Simulation summary

compound  case  theory  remark  result
oxygen vacancy (V_O) in amorphous indium gallium zinc oxide with In:Ga:Zn = 1:1:2  162-atom sample no. 4  HSE06 + transition-state theory with r2SCAN prefactors  a learned potential made the glass; not checked against measurements; corrected for the glass's own relaxation  log10 diffusion coefficient (cm²/s) of the defect with charge +2 at T = 100 °C -15.5; log10 diffusion coefficient (cm²/s) of the defect with charge +2 at T = 200 °C -12.8; log10 diffusion coefficient (cm²/s) of the defect with charge +2 at T = 300 °C -11.0; log10 diffusion coefficient (cm²/s) of the defect with charge +2 at T = 400 °C -9.8
oxygen vacancy near the a-Al2O3/a-InGaZnO4 interface  2.4 Å into the amorphous InGaZnO4 from interface 1, at a site bonded to 2 Ga + 1 Zn  HISS  one site in one model; shallow levels aren't counted; a nearby site is lower; a lower state of another sort isn't counted; a lower structure may be missing  energetically favored charge state with the Fermi level at the top of the valence band of amorphous InGaZnO4 2 e; defect charge state with the Fermi level at the conduction band edge of amorphous InGaZnO4 0.00 e
single Si vacancy at the mixed Pd/Si-terminated Pd2Si(10-10) surface (Fe2P type)  ideal cut, lowest-energy termination  RPBE  not checked against measurements; the crystal distorts easily, so it may depend on the cell  ΔE_f^eff vs. stoichiometric bulk at 300 °C 0.42 eV
amorphous In-Ga-Zn oxide (In:Ga:Zn = 3:1:2)  O atom (bonded to 1 In and 2 Ga; 2.45 Å from the defect) at interstitial H (charge -1; as H on metal; nearest metals Zn at 1.8 Å, In at 1.8 Å, Ga at 2.3 Å, Zn at 2.6 Å and In at 3.5 Å)  r2SCAN  not checked against measurements; a learned potential made the glass; usually not the lowest form at this charge; without the cell's charged background, about 0.2 eV higher per unit of positive charge; with the core hole its sign may differ  O 1s XPS binding energy shift (initial-state approximation) referenced to the mean of all O sites in the defect-free film 0.29 eV; initial-state oxygen 1s core-electron binding energy minus that of the same atom without the defect 0.01 eV
tetragonal (P42/nmc) Hf0.25Zr0.75O2 with Ca on 3.12% of the cation sites and compensating vacancies on 1.56% of the O sites  stress-free, one quasi-random Zr24Hf7CaO63 cell  PBEsol  the same calculation in r2SCAN+rVV10 missed its lab check  average low-frequency dielectric constant at constant strain 53.2; smallest principal component of the clamped static dielectric tensor 21.2; intermediate principal static κ at fixed strain 64.7; maximum principal value of the clamped static dielectric tensor (constant strain) 73.7
SiMe3(OMe) adsorbed on Mo(110), with half a layer of O in threefold hollows (2×1)  coverage 0.89 per nm², intact  vdW-DF2  not checked against measurements; at best metastable, as a reacted form is lower in r2SCAN+rVV10  E_ad (negative values indicate attraction to the surface) -0.62 eV
Si dangling bond (back-bonded to two Ge and one Si) near the HfO2/SiO2/Si0.75Ge0.25(001) interface with Si0.75Ge0.25 strained to Si  0.6 Å into the Si0.75Ge0.25 from interface 4, the lower (001) face of Si0.75Ge0.25 against SiO2, total charge 0, reaction: Si• + HCl → Si-Cl + H  RPBE  one path at one site in one model; the released atom ends up bonded, not free; not checked against measurements  energy of the final state relative to the initial state -0.40 eV
capture of a free electron by vapor-phase Sn(GeH3)Cl3 with dissociation to SnCl3⁻ + GeH3  -  r2SCAN-D4//ωB97X-D3(BJ)  not checked against measurements  thermodynamic energy threshold E_thr at 0 K -1.50 eV
single P-for-Rh substitution 0.2 Å under the mixed Al–Rh termination of RhAl(110)  P relaxes off the site  rev-vdW-DF2  -  perpendicular height of phosphorus measured from the outermost atoms of the clean surface 1.13 Å; off-site displacement of P 1.66 Å; minimum P–Rh interatomic distance 2.33 Å; minimum P–Al interatomic distance 2.47 Å; Bader net atomic charge Q(P) -0.97 e; max. host atom displacement 0.10 Å
free-standing hexagonal BN monolayer with one B atom replaced by Sn  -  HSE06  depends on the cell's size; a lower bound, as the guest's own compounds aren't counted; not checked against measurements  neutral defect formation energy under B-rich conditions, with μ_Sn referenced to α-Sn 6.14 eV; neutral defect formation energy under N-rich conditions, with μ_Sn referenced to α-Sn 3.47 eV
bilayer HfSe2 in the antiparallel AbC CbA configuration  at +4% biaxial strain, sites lettered from the bottom, anions in capitals  rev-vdW-DF2  not checked against measurements; sensitive to the choice of valence shells  stacking energy ΔE_stack relative to the AbC AcB registry 69.41 meV per unit cell; van der Waals gap (distance between facing atomic planes) 3.661 Å
loss of one H atom from adsorbed AlH(CH3)I to the Al/Sc-terminated Al3Sc(111) surface, leaving Al(CH3)I* and H*  -  optB88-vdW//rev-vdW-DF2  the same calculation in rev-vdW-DF2 missed its lab check  intrinsic activation energy of the surface step, from the adsorbed reactant 0.04 eV; apparent activation energy relative to the gas-phase reactant -1.87 eV